When Hf3Cr2C2N3 (space group R3m) is calculated with SCAN+rVV10 (remark: doubtful: it includes the strain energy of another functional's geometry), the enthalpy of formation is -1.15 eV/atom.
When Hf2 S4 Se2 Sn1 (space group P3m1) (ε_biax = +1.5% in the (0001) plane, all other strains zero) is calculated with r2SCANh, the calculated E_gap is 1.53 eV.